Si(111), with one H on each top Si atom, then modified (H replaced by F: 5.2 per nm²), recoil ejection of SiF from the surface, kick along the outward normal to the group SiF as a whole, which has 3 Si-Si bonds to the surface and whose Si lies 1.62 Å below the highest atom, 1.15 nm² cell at 0 K, one trajectory after a recoil of 7.459 eV by r2SCAN molecular dynamics -> increase in potential energy at t = 146.8 fs 6.27 eV
rearranged form of amorphous SiO2 with F, one impact of a neutral 15 eV Ar atom, incident along the normal, aimed at a point 0.1 Å from the middle of the widest gap between the top atoms, on a line that passes 1.84 Å from F 0.5 Å below the top and 1.56 Å from O 1.2 Å below the top, slab at 0 K, depths below the host's highest atom, negative above it by r2SCAN molecular dynamics (remark: the total energy wasn't well conserved; one trajectory, not a mean; a learned potential made the glass) -> increase in potential energy at t = 1.3 fs -0.02 eV, increase in potential energy at t = 8.9 fs 0.07 eV, increase in potential energy at t = 16.6 fs 0.75 eV, increase in potential energy at t = 24.7 fs 2.72 eV, increase in potential energy at t = 33.7 fs 3.30 eV, increase in potential energy at t = 43.4 fs 2.61 eV
bare (111) face of Pt, one impact of a neutral 6.8 eV Xe atom, incidence angle 45° from the surface normal, impact parameters 1.40 and 1.12 Å to two top-layer Pt atoms, slab at 0 K, depth measured from the topmost host atom, positive inward by r2SCAN molecular dynamics (remark: one trajectory, not a mean) -> increase in potential energy at t = 128.4 fs 2.73 eV, increase in potential energy at t = 134.2 fs 2.69 eV, increase in potential energy at t = 191.9 fs 1.92 eV, increase in potential energy at t = 246.3 fs 1.93 eV, increase in potential energy at t = 300.4 fs 1.66 eV, increase in potential energy at t = 354.9 fs 0.96 eV
rearranged form of bare β-Ga2O3(010), recoil ejection of O from the surface, kick along the outward normal to the O atom, which has 2 O-Ga bonds to the surface and is outermost, 1.37 nm² cell at 0 K, one trajectory after a recoil of 8.276 eV by r2SCAN molecular dynamics -> increase in potential energy at t = 73.04 fs 6.57 eV
Ge(100)-(2×1), with one SH and one H on each dimer, and every SH on the same side of the row, recoil ejection of SH from the surface, SH with 1 S-Ge bond to the surface given 3.325 eV of translational energy straight out along the normal, its S starting 0.23 Å under the highest atom, single run in a 1.28 nm² cell at 0 K by r2SCAN molecular dynamics -> increase in potential energy at t = 13.09 fs 0.74 eV, increase in potential energy at t = 26.08 fs 1.53 eV, increase in potential energy at t = 45.88 fs 2.28 eV, increase in potential energy at t = 70.08 fs 2.67 eV, increase in potential energy at t = 103.08 fs 2.89 eV
bare (110) face of Mo, one impact of a neutral 25 eV H atom, normal impact on a slab at 0 K, aimed 0.1 Å away from the topmost Mo, with a top Mo atom 0.10 Å off the incident axis and another Mo, 2.1 Å deep, 1.47 Å off it, signed depth from the topmost host atom, negative outward by r2SCAN molecular dynamics (remark: one trajectory, not a mean; leaves out the loss to the electrons, which may be larger) -> increase in potential energy at t = 0.1 fs -0.64 eV, increase in potential energy at t = 1 fs -1.81 eV, increase in potential energy at t = 1.9 fs -2.02 eV, increase in potential energy at t = 2.8 fs 11.09 eV, increase in potential energy at t = 3.4 fs 24.63 eV, increase in potential energy at t = 4.3 fs 1.00 eV
p(2×2) buckled-dimer model of the bare Si<sub>0.5</sub>Ge<sub>0.5</sub>(100) surface, one impact of a neutral 25 eV Ar atom, incident along the normal, aimed at a point 0.1 Å from the highest atom, which is Ge, on a line that passes 0.09 Å from Ge at the top and 1.84 Å from Ge 1.7 Å below the top, slab at 0 K, depths below the host's highest atom, negative above it by r2SCAN molecular dynamics (remark: one trajectory, not a mean) -> increase in potential energy at t = 54.6 fs 2.32 eV, increase in potential energy at t = 96.2 fs 10.64 eV, increase in potential energy at t = 515.4 fs 10.17 eV
restructured a-Si<sub>3</sub>N<sub>4</sub> with NH<sub>2</sub> and NH, recoil ejection of Si(NH2) from the surface, T = 0 K, supercell area 1.16 nm², one trajectory following a 15.18 eV outward normal recoil of the whole Si(NH<sub>2</sub>) species, with its Si atom 2.25 Å deeper than the topmost atom and 3 Si–N bonds to the surface by r2SCAN molecular dynamics (remark: a learned potential made the glass) -> increase in potential energy at t = 132.42 fs 11.16 eV, increase in potential energy at t = 186.79 fs 11.58 eV
bare (110) face of Cu, recoil ejection of Cu from the surface, kick 25° from the outward normal at a random open azimuth to the Cu atom, which has 7 Cu-Cu bonds to the surface and is outermost, 0.72 nm² cell at 0 K, one trajectory after a recoil of 6.516 eV by r2SCAN molecular dynamics -> increase in potential energy at t = 13.26 fs 0.49 eV, increase in potential energy at t = 26.16 fs 1.20 eV, increase in potential energy at t = 42.32 fs 2.01 eV, increase in potential energy at t = 57.3 fs 2.61 eV, increase in potential energy at t = 78.98 fs 3.25 eV, increase in potential energy at t = 102.49 fs 3.68 eV
(0001) plane of graphite, one impact of a neutral 56 eV Ar atom, incidence: normal, aim offset: 0.1 Å from center of widest top-layer gap, impact parameters: 1.32 Å (C, top) and 1.36 Å (C, top), slab: 0 K, depth origin: highest host atom (negative = above) by r2SCAN molecular dynamics (remark: the total energy wasn't well conserved; one trajectory, not a mean) -> increase in potential energy at t = 0.8 fs -0.02 eV, increase in potential energy at t = 4.7 fs 0.46 eV, increase in potential energy at t = 8.7 fs 3.86 eV, increase in potential energy at t = 13 fs 16.23 eV, increase in potential energy at t = 15 fs 23.05 eV, increase in potential energy at t = 20 fs 31.58 eV
chlorinated monoclinic HfO2(-111), with 2.3 terminal Cl and 6.9 bridging Cl per nm², recoil ejection of Cl from the surface, single trajectory, Cl bonded to 2 Hf atoms of the slab and 0.69 Å lower than the highest atom, given 6.276 eV of kinetic energy along the outward normal, 1.31 nm² supercell, T = 0 K by r2SCAN molecular dynamics -> increase in potential energy at t = 9.17 fs 0.78 eV, increase in potential energy at t = 19.6 fs 2.03 eV, increase in potential energy at t = 29.52 fs 2.93 eV, increase in potential energy at t = 43.26 fs 3.74 eV, increase in potential energy at t = 59.35 fs 4.33 eV, increase in potential energy at t = 77.29 fs 4.71 eV
bare (100) face of W, one impact of a neutral 8 eV He atom, perpendicular impact on a slab at 0 K, lateral offsets of 1.46 and 1.59 Å from two uppermost W atoms, depth positive below the highest host atom and negative above by r2SCAN molecular dynamics (remark: one trajectory, not a mean) -> increase in potential energy at t = 95.2 fs 0.47 eV
1L-MoS<sub>2</sub>, one impact of a neutral 25 eV H atom, perpendicular impact on a slab at 0 K, lateral offsets of 1.44 and 1.89 Å from two uppermost S atoms, depth positive below the highest host atom and negative above by r2SCAN molecular dynamics (remark: one trajectory, not a mean) -> increase in potential energy at t = 5.6 fs 0.56 eV, increase in potential energy at t = 6.1 fs 0.53 eV, increase in potential energy at t = 7.4 fs 0.33 eV, increase in potential energy at t = 9.3 fs -0.01 eV, increase in potential energy at t = 10.2 fs -0.16 eV, increase in potential energy at t = 12 fs -0.06 eV
surface obtained by adding 4.0 Cl atoms per nm² to bare Ru(0001), recoil ejection of Cl from the surface, outermost Cl atom with 3 Cl-Ru bonds to the surface, 4.087 eV recoil along the outward surface normal, 0.76 nm² cell, 0 K, single trajectory by r2SCAN molecular dynamics -> increase in potential energy at t = 12.94 fs 0.77 eV, increase in potential energy at t = 24.23 fs 1.63 eV, increase in potential energy at t = 40.61 fs 2.48 eV, increase in potential energy at t = 61.39 fs 3.06 eV, increase in potential energy at t = 82.69 fs 3.32 eV
amorphous Si2N2O with 1.7 NH2, 3.4 OH and 3.4 NH per nm², recoil ejection of NH2 from the surface, NH<sub>2</sub> with 1 N-Si bond to the surface given 5.7 eV of translational energy straight out along the normal, its N starting 0.66 Å under the highest atom, single run in a 1.18 nm² cell at 0 K by r2SCAN molecular dynamics (remark: a learned potential made the glass) -> increase in potential energy at t = 6.81 fs 1.74 eV, increase in potential energy at t = 15.41 fs 3.41 eV, increase in potential energy at t = 28.91 fs 4.57 eV, increase in potential energy at t = 49.91 fs 4.96 eV